With BLYP, we obtain for SnRb<sub>2</sub>Cl<sub>6</sub> [No. 225] (constrained to the K<sub>2</sub>SnCl<sub>6</sub> lattice) (remark: doubtful) a hole eff. mass (directional harmonic avg.) of 1.776 m₀.
With PBEsol, we obtain for Mg2Pb3Se3S2 [Imm2] a hole eff. mass (directional harmonic avg.) of 0.292 m₀.
Calculations on AgCsO<sub>2</sub> [No. 47] with LDA (VWN) (remark: doubtful) yield a hole eff. mass (directional harmonic avg.) of 1.919 m₀.
Calculations on ScCd<sub>2</sub>CuTe<sub>4</sub> [No. 121] with GAM yield a hole eff. mass (directional harmonic avg.) of 1.694 m₀, a Hill shear modulus of 12.12 GPa, a Young's modulus (Voigt–Reuss–Hill average) of 32.21 GPa, a C<sub>11</sub> of 42.72 GPa and a C<sub>12</sub> of 25.74 GPa.
Calculations on C<sub>8</sub>H<sub>22</sub>N<sub>2</sub>O<sub>20</sub> [No. 2] (at 4.5 gigapascals) with HSE06+D3(BJ) (remark: doubtful) yield a hole eff. mass (directional harmonic avg.) of 2.261 m₀.
With LDA, we obtain for a freestanding sheet of Sn<sub>2</sub>SeTe a hole eff. mass (directional harmonic avg.) of 0.096 m₀.
Calculations on PtNiO<sub>4</sub> [No. 164] ([0001] axis strained by -3%, remaining dimensions unchanged) with r²SCAN+rVV10 yield a hole eff. mass (directional harmonic avg.) of 2.324 m₀, a strain-induced change in total energy of 1.696 meV per atom and a uniaxial stress (+ tensile, − compressive) of -1.828 GPa.
With PBEsol, we obtain for BiMn<sub>2</sub>Na<sub>3</sub>O<sub>6</sub> [No. 5] ((001) plane strained biaxially by +2.25%) (remark: doubtful) a hole eff. mass (directional harmonic avg.) of 1.752 m₀.
Calculations on chalcopyrite ZnSiAs<sub>2</sub> (+1.2% strain applied along the [001] axis) with N12 yield a hole eff. mass (directional harmonic avg.) of 0.171 m₀.
With LDA (VWN), we obtain for SbOBr [No. 129] ((001) plane strained biaxially by +1.5%) a hole eff. mass (directional harmonic avg.) of 0.787 m₀.
With MS-PBEl, we obtain for Co<sub>2</sub>Nb<sub>2</sub>SiGe [No. 115] (remark: doubtful) a hole eff. mass (directional harmonic avg.) of 0.581 m₀.
With r²SCAN+D3(BJ), we obtain for C14H12Cl6Si2 [P-1] (at 1 GPa) (remark: doubtful: the cell isn't fully relaxed) a hole eff. mass (directional harmonic avg.) of 4.979 m₀.
Calculations on CuAgCa<sub>2</sub>S<sub>2</sub>F<sub>2</sub> [No. 115] with r2SCAN (remark: doubtful) yield a hole eff. mass (directional harmonic avg.) of 1.042 m₀.
With rSCAN, we obtain for Cu<sub>2</sub>KRbC<sub>4</sub> [No. 115] (at 2 gigapascals) a hole eff. mass (directional harmonic avg.) of 4.109 m₀.
Calculations on Xe [No. 229] with mTASK (remark: doubtful) yield a hole eff. mass (directional harmonic avg.) of 2.792 m₀.
With MS0, we obtain for Pb<sub>2</sub>Hg<sub>3</sub>Rb<sub>2</sub>S<sub>8</sub> [No. 2] a hole eff. mass (directional harmonic avg.) of 1.219 m₀.
Calculations on a freestanding sheet of GeSb<sub>2</sub>Te<sub>4</sub> (uniaxial Δa/a<sub>0</sub> = -1%, with a the shortest lattice vector) with PBEsol yield a hole eff. mass (directional harmonic avg.) of 0.227 m₀, a strain-induced change in total energy of 0.720 meV per atom and a σ<sub>2D</sub> (uniaxial, tensile positive) of -0.925 N/m.
Calculations on Zn<sub>4</sub>S<sub>2</sub>SeTe [No. 40] with r2SCAN yield a hole eff. mass (directional harmonic avg.) of 0.300 m₀ and a total energy with respect to the I-42m-ordered phase of 11.17 meV per atom.
With PBEsol, we obtain for Al<sub>4</sub>GaP<sub>4</sub>As [No. 160] (+2.4% shear deformation between [0001] and [11-20]) a hole eff. mass (directional harmonic avg.) of 0.326 m₀, a median optical excitation energy of 4.489 eV, a strain-induced change in total energy of 1.496 meV per atom and a τ<sub>shear</sub> of 0.958 GPa.
Calculations on β-oxygen (O) ((0001) plane strained biaxially by -2%) with LDA (remark: doubtful) yield a hole eff. mass (directional harmonic avg.) of 2.955 m₀.
With LDA, we obtain for BaCsP [No. 129] a hole eff. mass (directional harmonic avg.) of 0.853 m₀, a Hill shear modulus of 5.92 GPa, a Young's modulus (Voigt–Reuss–Hill average) of 16.02 GPa, a C<sub>11</sub> of 30.35 GPa and a C<sub>12</sub> of 6.32 GPa.
With revTPSS, we obtain for SnO [No. 64] a hole eff. mass (directional harmonic avg.) of 0.722 m₀.
With r²SCAN+D3(BJ), we obtain for C6H3Cl3 [C2/c] (at 2 GPa) a hole eff. mass (directional harmonic avg.) of 1.515 m₀.
Calculations on oxammite (C<sub>2</sub>H<sub>10</sub>N<sub>2</sub>O<sub>5</sub>) with rVV10 yield a hole eff. mass (directional harmonic avg.) of 4.368 m₀.
With r2SCAN, we obtain for AlGaPSb [No. 115] a hole eff. mass (directional harmonic avg.) of 0.193 m₀, a Hill shear modulus of 42.02 GPa, a Young's modulus (Voigt–Reuss–Hill average) of 104.7 GPa, a C<sub>11</sub> of 132.7 GPa and a C<sub>12</sub> of 23.58 GPa.
Calculations on GaInRb<sub>2</sub>As<sub>2</sub>O [No. 8] (at 1 gigapascals) with r2SCAN (remark: doubtful) yield a hole eff. mass (directional harmonic avg.) of 0.414 m₀.
Calculations on Hg<sub>2</sub>Ba<sub>4</sub>AsP<sub>3</sub> [No. 1] (P1-type order, 44% pairs of dissimilar atoms) with r2SCAN yield a hole eff. mass (directional harmonic avg.) of 0.298 m₀ and a relative energy taking the Cm atomic ordering with 44% unlike-species pairs as zero of 2.923 meV per atom.
With AM05, we obtain for Bi<sub>2</sub>Ca<sub>4</sub>O [No. 139] (+4.5% biaxial strain in (100), no Poisson relaxation) a hole eff. mass (directional harmonic avg.) of 0.145 m₀.
With LDA, we obtain for SnHgCd<sub>2</sub>Te<sub>4</sub> [No. 1] a hole eff. mass (directional harmonic avg.) of 0.360 m₀.
With AM05, we obtain for Sc<sub>2</sub>MgO<sub>4</sub> [No. 64] (constrained to the MgLu<sub>2</sub>O<sub>4</sub> lattice) (remark: doubtful) a hole eff. mass (directional harmonic avg.) of 1.152 m₀.
Calculations on C<sub>9</sub>H<sub>10</sub>As<sub>2</sub> [No. 4] with LDA yield a hole eff. mass (directional harmonic avg.) of 4.719 m₀.
With r2SCAN, we obtain for Nb<sub>4</sub>Li<sub>4</sub>SO<sub>7</sub> [No. 8] ((001) plane strained biaxially by +2.25%) a hole eff. mass (directional harmonic avg.) of 0.733 m₀, a strain-induced change in total energy of 9.281 meV per atom and a mean in-plane stress σ<sub>∥</sub> (positive = tensile) of 6.420 GPa.